{"formula": "alpha-SnSe", "sg": "Pnma", "case": "-1.6% uniaxial strain along [100]", "xc": "PBEsol0", "calculated electronic band gap [eV]": 1.58, "experiment": "unstrained SnSe (Pnma): band gap = 0.9 eV (approximate)"}
{"formula": "Zr3Ru", "sg": "Immm", "xc": "r2SCAN meta-GGA", "lattice constant a [Å]": 3.336, "lattice parameter b [Å]": 4.905, "cell length c [Å]": 9.828, "density [g cm⁻³]": 7.739, "mean nearest-neighbour distance [Å]": 2.798}